Simulation summary

r²SCAN+rVV10 gives a shorted capacitor of tetragonal (P42/nmc) Hf0.5Zr0.5O2 (100) between O-ended IrO2(100) electrodes (8 cation planes thick, ordered alloy, clamped to the polar phase's lattice, pseudocubic indices, fourfold axis in the plane along the polar phase's long axis, rutile IrO2 strained to fit the film, abrupt single-domain model, at the wider of its two interfaces) (remark: not checked against measurements; an electrode reconstructed; the film reconstructed here) an areal density of contacts between hafnium in the film and oxygen in the electrode of 5.0 per nm², a minimum Hf(film)–O(electrode) interatomic distance d_min of 2.11 Å, an avg. contact length, film Hf to electrode O of 2.21 Å, an areal density of contacts between hafnium in the film and iridium in the electrode of 7.6 per nm², a minimum Hf(film)–Ir(electrode) interatomic distance d_min of 2.80 Å and an avg. contact length, film Hf to electrode Ir of 3.35 Å. r²SCAN+rVV10 predicts that the RuO2/o-Hf0.5Zr0.5O2/RuO2 stack in short circuit ((001)-oriented Pca2_1 film, O-terminated (100) electrodes) (8 cation planes thick, ordered alloy, rutile RuO2 strained to fit the film, abrupt single-domain model, polarization counted from cubic fluorite, with 1/2 O removed for each outermost cation at its top interface, polarized away from the top interface, at the interface that the polarization points away from) (remark: not checked against measurements; the film reconstructed here) has an areal density of contacts between hafnium in the film and oxygen in the electrode of 5.0 per nm², a minimum Hf(film)–O(electrode) interatomic distance d_min of 2.08 Å, an avg. contact length, film Hf to electrode O of 2.11 Å, an areal density of contacts between zirconium in the film and ruthenium in the electrode of 7.6 per nm², a minimum Zr(film)–Ru(electrode) interatomic distance d_min of 2.89 Å and an avg. contact length, film Zr to electrode Ru of 3.37 Å.